DFT results

r2SCAN+rVV10 gives a vacuum-separated HfO<sub>2</sub> (112) slab containing 8 cation planes and constructed from the tetragonal structure (space group P42/nmc) (1 O replaced with 1 NH per face per 36 Å² surface unit cell, indices based on a 3.6 × 3.6 × 5.2 Å unit cell) (remark: not checked against measurements) a ΔE<sub>bulk</sub> of the parent phase relative to the m-phase (P21/c) of 127.8 meV per cation.
one-shot HSE06 on r2SCAN+rVV10 orbitals and geometries gives a vacuum-separated Hf<sub>0.5</sub>Zr<sub>0.5</sub>O<sub>2</sub> (001) slab containing 2 cation planes and constructed from the tetragonal structure (space group P42/nmc) (Miller indices referred to a 3.6 × 3.6 × 5.2 Å cell, alternating Hf and Zr planes, 2 O each replaced by 2 F per surface per 26 Å² cell) (remark: not checked against measurements) a ΔE<sub>bulk</sub> of the parent phase relative to the m-phase (P21/c) of 125.5 meV per cation.
LDA on r2SCAN+rVV10 geometries predicts that a vacuum-separated ZrO<sub>2</sub> (110) slab containing 2 cation planes and constructed from the tetragonal structure (space group P42/nmc) ((a, b, c) = (3.6, 3.6, 5.2) Å for indexing, 2:1 F-for-O exchange on both faces, 2 O replaced per face per 26 Å² cell) (remark: not checked against measurements) has a ΔE<sub>bulk</sub> of the parent phase relative to the m-phase (P21/c) of 54.7 meV per cation.